Computed values

Formula	Symmetry	Case	Theory	Calculated E_gap [eV]
Ni3Pt2Pd3	R3m	at 12 GPa	r2SCAN meta-GGA	0.00